crystal	case	functional	remark	(+4/+3) charge transition level above the a-InGaZnO4 VBM [eV]
carbon substituting for oxygen together with added hydrogen near the amorphous SiO2/amorphous InGaZnO4 interface	6.4 Å into the a-InGaZnO4 from interface 2	HSE06	one site in one model; a metastable level; includes a wider rearrangement of the stack; an unsure charge correction; its depth differs with its charge; this method missed its lab check	1.33